DFT results

| crystal | case | theory | remark | isotropic O-17 hyperfine coupling constant of the atom with the largest spin density, charge state 0 [MHz] |
|---|---|---|---|---|
| Ga vacancy with added 2 H near the interface of amorphous SiO2 on amorphous InGaZnO4 (model 2) | 2.4 Å into the amorphous InGaZnO4 from interface 1 | HSE06 | one site in one model; this method missed its lab check | -35.4 |